| Formula | Space group | Method | Mean distance from the In site to its 4 nearest neighbours [Å] |
|---|---|---|---|
| Ag2In2TeS3 | C2 | r2SCAN | 2.566 |